Au2InSn (Pmmn), started as Pmmn | MACE-MPA-0 (machine-learned potential) | V/N: 23.6 Å^3/atom
tetragonal TiLi2Ag2S4 (I-42m, No. 121) | r2SCAN | V/N: 21.0 Å^3/atom